Simulation summary

RhCuGe (P4/nmm) / r²SCAN / ρλ product along the least favorable axis 34.7 ×10⁻¹⁶ Ω m²
MgScZrS4 (Imma) / r²SCAN / ρλ product along the least favorable axis 41.5 ×10⁻¹⁶ Ω m²
Mg5NiPd6 (Immm) / r²SCAN / ρλ product along the least favorable axis 22.6 ×10⁻¹⁶ Ω m² / charge-current spin polarization P_j 42 %
Au2PtAl (P4mm) / r²SCAN / ρλ product along the least favorable axis 12.2 ×10⁻¹⁶ Ω m²
BaCu2P4 (Fddd) / r²SCAN / ρλ product along the least favorable axis 104 ×10⁻¹⁶ Ω m²
Ba2AgGe (P21/m) / r²SCAN / ρλ product along the least favorable axis 62.7 ×10⁻¹⁶ Ω m²
LaNi3Ga (Imma) / r²SCAN / ρλ product along the least favorable axis 26.3 ×10⁻¹⁶ Ω m²
Sr2LaPd9 (P63/mmc) / r²SCAN / ρλ product along the least favorable axis 23.6 ×10⁻¹⁶ Ω m²
Zn8Al (I4/mmm) / r²SCAN / ρλ product along the least favorable axis 7.26 ×10⁻¹⁶ Ω m²
IrPt2 (I4/mmm) / r²SCAN / ρλ product along the least favorable axis 4.21 ×10⁻¹⁶ Ω m²
LaPdBi (P63mc) / r2SCAN+rVV10 / ρλ product along the least favorable axis 262 ×10⁻¹⁶ Ω m²
ZrTi2Ni2Pd2As4 (Pm) / r²SCAN / ρλ product along the least favorable axis 221 ×10⁻¹⁶ Ω m²
ordered SrGa0.5Al1.5 (Pmm2) / r²SCAN / ρλ product along the least favorable axis 34.9 ×10⁻¹⁶ Ω m²
PdSe2 (R-3m) / r2SCAN+rVV10 / ρλ product along the least favorable axis 55.9 ×10⁻¹⁶ Ω m²
LaRh2IrB (P4/mmm) / r²SCAN / ρλ product along the least favorable axis 14.8 ×10⁻¹⁶ Ω m² / charge-current spin polarization P_j -18 %
Cr3Fe2Si2 (R3m) / r²SCAN / ρλ product along the least favorable axis 72.9 ×10⁻¹⁶ Ω m² / charge-current spin polarization P_j 21 %
Er2Pt (Pnma) / r²SCAN / ρλ product along the least favorable axis 37.2 ×10⁻¹⁶ Ω m²
La2Ni3RhGa4 (P-4m2) / r²SCAN / ρλ product along the least favorable axis 32.2 ×10⁻¹⁶ Ω m²
Ir3Zn4 (P63/m) / r²SCAN / ρλ product along the least favorable axis 20.5 ×10⁻¹⁶ Ω m²
AgAu8Ga2 (C2/m) / r²SCAN / ρλ product along the least favorable axis 18.6 ×10⁻¹⁶ Ω m²
Fe4Ni7Cu (P-1) / r²SCAN / ρλ product along the least favorable axis 11.3 ×10⁻¹⁶ Ω m² / charge-current spin polarization P_j 85 %
LaYCu4Sn4 (P4mm) / r²SCAN / ρλ product along the least favorable axis 27.9 ×10⁻¹⁶ Ω m²
Sc12GaAl3 (P4/mmm) / r²SCAN / ρλ product along the least favorable axis 23.5 ×10⁻¹⁶ Ω m² / charge-current spin polarization P_j 18 %
Fe3Co3Ge2 (Pmmm) / r²SCAN / ρλ product along the least favorable axis 19.7 ×10⁻¹⁶ Ω m² / charge-current spin polarization P_j 83 %
ZrAgZn (P63/mmc) / r²SCAN / ρλ product along the least favorable axis 35.2 ×10⁻¹⁶ Ω m²
In3Sn4 (I4/mmm) / r²SCAN / ρλ product along the least favorable axis 10.4 ×10⁻¹⁶ Ω m²
NbFeNiRu (Pmmm) / r²SCAN / ρλ product along the least favorable axis 12.6 ×10⁻¹⁶ Ω m² / charge-current spin polarization P_j -40 %
La3Pd2Al7 (R-3m) / r²SCAN / ρλ product along the least favorable axis 23.5 ×10⁻¹⁶ Ω m²
YAgPb (P-62m) / r²SCAN / ρλ product along the least favorable axis 153 ×10⁻¹⁶ Ω m²
LaSc2Mg (Immm) / r²SCAN / ρλ product along the least favorable axis 86.6 ×10⁻¹⁶ Ω m²
Ag2AuSnSe4 (I-42m) / r2SCAN+rVV10 / ρλ product along the least favorable axis 29.7 ×10⁻¹⁶ Ω m²
La4NS3 (Cmmm) / r²SCAN / ρλ product along the least favorable axis 26.3 ×10⁻¹⁶ Ω m²